| Crystal | Symmetry | Case | Method | Remark | Result |
|---|---|---|---|---|---|
| GeSiO4 | I41md | +1.5% biaxial strain in the (001) plane | PBEsol | - | E_strain 4.861 meV/atom; avg. in-plane stress (+ = tension) 5.745 GPa |
| C₂₀H₂₀F₆O₄PS₁₂ | P-1 | - | r²SCAN+rVV10 | - | N(E) within ~0.4 eV of EF 0.067 states/eV per atom |
| Sc₂Pt₈P | P4/mmm | - | LDA | doubtful: it includes the strain energy of another functional's geometry | formation energy -0.96 eV atom⁻¹ |
| La₃RhAl₃Sn₂ | P-62m | - | r2SCAN | - | N(E) within ~0.2 eV of EF 0.370 states/eV per atom |
| ordered Hg₀.₅Zn₀.₅S₀.₇₅Te₀.₂₅ | Cm | - | TM | doubtful: it includes the strain energy of another functional's geometry | formation energy -0.34 eV atom⁻¹ |
| ordered Mg₀.₂Zn₀.₈S₀.₂Te₀.₈ | I-4m2 | - | r2SCAN | - | directional harmonic mean hole mass ⟨1/mh*⟩⁻¹ 0.300 m0 |
| BAl₆P₆Sb | R3m | - | r2SCAN | - | N(E) within ~0.4 eV of EF 0.086 states/eV per atom |
| fluorine (F) | Cmce | - | HSE06+D3 | - | average volume per atom 15.6 Å³/atom |
| GdCuSTe | R-3m | uniaxial strain ε = -0.5% along [0001] | PBEsol | - | mean strain normal to the load axis 0.150 % |
| Pd₅Cu | P-62m | - | MACE-MPA-0 (machine-learned potential) | - | formation energy -0.02 eV atom⁻¹ |
| C16H10ZnN4S4 | C2 | -1% biaxial strain in the (010) plane | DD-r²SCANH | - | calculated bandgap energy 4.77 eV |
| Y₆OsO₁₂ | R-3 | - | MACE-MPA-0 (machine-learned potential) | - | K0 138 GPa |
| HfNbSnS₆ | P-31m | - | r²SCAN+D3(BJ) | - | formation energy -1.16 eV atom⁻¹ |
| NaPdAu3C6N6 | P312 | at 4 GPa | r2SCAN | - | average volume per atom 14.9 Å³/atom |
| IrWO4 | I41md | - | mBEEF | - | formation energy -1.36 eV atom⁻¹ |
| Sr₂RuAlO₆ | Fm-3m | - | r2SCAN | not the ground state | largest single-site spin moment (m_max) 1.963 μB |
| FeIr₂ | Fmmm | - | GAM | - | net magnetic moment μ 0.00 Bohr magnetons per atom |
| SnGeS₃ | P-31m | - | r²SCAN+rVV10 | - | formation energy -0.41 eV atom⁻¹ |
| ordered InGaS₀.₅Te₂.₅ | Cm | (100) biaxial strain, ε = +3% | PBEsol | - | average volume per atom 32.8 Å³/atom |
| NiZrO₃ | R-3 | - | HSE06 | - | calculated bandgap energy 4.73 eV |
| SrCaMgPAs | Cmc2₁ | (100) biaxial strain, ε = +2.4% | DD-PBE0 | - | calculated bandgap energy 1.87 eV |
| Li₃NbS₂Se₂ | Cmm2 | - | r2SCAN | doubtful | directional harmonic mean hole mass ⟨1/mh*⟩⁻¹ 1.878 m0 |
| MnPd₅As | P4/mmm | (001) biaxial strain, ε = -2% | v2-sregTM | not the ground state | net magnetic moment μ 0.00 Bohr magnetons per atom |
| BaCrS₂ | P4/nmm | (001) plane strained biaxially by +3%, remaining dimensions unchanged | r2SCAN | - | net magnetic moment μ 1.00 Bohr magnetons per atom |
| Li₂HCl | R-3m | (0001) biaxial strain, ε = +1% | WC | - | min. optical phonon freq. at Γ (imag. as negative) 219.7 cm-1 |
| Fe₃PtNi₂ | P3m1 | constrained to the Ru₃PtNi₂ lattice | HSE06 | - | net magnetic moment μ 1.87 Bohr magnetons per atom |
| ZrAgGe2 | P4/nmm | - | HSE06 | - | formation energy -0.41 eV atom⁻¹ |
| Sn8Ge3Si5 | Pm | - | r2SCAN | - | formation energy 0.14 eV atom⁻¹ |
| LaCmBr3Cl3 | P-6 | -3% uniaxial strain along [11-20] | r²SCAN50 | - | calculated bandgap energy 7.75 eV |
| RuCo6Ag3 | P3m1 | - | r2SCAN | - | net magnetic moment μ 1.11 Bohr magnetons per atom |
| Ru₃Ge₄ | C2/m | - | MACE-MPA-0 (machine-learned potential) | without LO-TO splitting | highest optical phonon frequency at Γ 253 cm-1 |
| Fe₂Pt₃Pd₇ | C2/m | constrained to the Fe₂Pt₃Ni₇ lattice | r2SCAN | - | K0 501 GPa |